Calculated properties

1. MnVSi2 in P21: GGA-PBEsol minimum first-shell distance around Si 2.245 Å, maximum first-shell bond length around silicon 2.901 Å
2. Ba3 Ge2 Si1 Sn3 in R32, no. 155: SevenNet-0 (machine-learned potential) E_f -0.5 eV/atom
3. Ti5TaC4 in P3m1: PET-OMat-S (machine-learned potential) volume 13 Å^3/atom
4. SiO2 in P6222, +1% uniaxial strain along [0001], other dimensions held: vdW-DF2 strain energy per atom 0.630 meV per atom, uniaxial stress σ (positive in tension) 1.735 GPa